AlIn2Ga3N6 in Cm, +1.5% uniaxial strain along [100]; LDA; hole mass (harmonic mean over directions) 0.377 m_e; energy relative to the unstrained cell 2.032 meV/atom; uniaxial stress, positive in tension 3.542 GPa
CsCu2Br3 in Cmcm, no. 63; PBEsol; hole mass (harmonic mean over directions) 1.562 m_e
Sn2Ge2SeS2Te in Pm, no. 6, ε = +1.6% along [001], all other strain components zero; rev-vdW-DF2; hole mass (harmonic mean over directions) 0.444 m_e; energy relative to the unstrained cell 0.864 meV/atom; uniaxial stress, positive in tension 0.760 GPa
Sr4IBr7 in Cm, on the lattice of Ca4IBr7; AM05 (remark: doubtful); hole mass (harmonic mean over directions) 2.117 m_e
TiSiC2 in P3m1; revPBE; hole mass (harmonic mean over directions) 0.690 m_e
MgSiN2 in P3m1, no. 156, in the MgGeN2 lattice; mBJ (remark: doubtful); hole mass (harmonic mean over directions) 1.208 m_e
InBN2 in R3m, no. 160; optB88-vdW; hole mass (harmonic mean over directions) 0.316 m_e
Li4AgF5 in C2/m, no. 12; PBEsol (remark: doubtful); hole mass (harmonic mean over directions) 5.657 m_e